We ran PET-OMat-S (machine-learned potential) on Hg2MgS3TeZn in #8 and found that its volume is 26.4 Å³ per atom.
We ran PBEsol on C2NaO2 in #12 and found that its lowest optical phonon at the zone centre (negative if imaginary) is 82.44 cm⁻¹, its mean electronic relative permittivity is 2.651 and its long-wavelength refractive index (mean over directions) is 1.628.
When intermetallic Ir5Cu in #123 is calculated with LDA (VWN), the density of states within about 0.2 eV of the Fermi level is 0.944 states/eV per atom.
We ran SCAN+rVV10 on GeO4Ti in #65 and found that its theoretical band gap is 1.67 eV.
When Hf2Zr3Rh in R-3m is calculated with LAK, the density of states within about 0.2 eV of the Fermi level is 1.125 states/eV per atom.
When GeLi2S2Se2Sr in #5 is calculated with r2SCAN+rVV10, the volume is 22.3 Å³ per atom.
We ran r2SCAN on SSe3TaW in #6 and found that its density of states within about 0.2 eV of the Fermi level is 0.463 states/eV per atom.
When PtS3Se5V3 in #156 is calculated with vdW-DF2, the net magnetic moment is 0.26 μB per atom.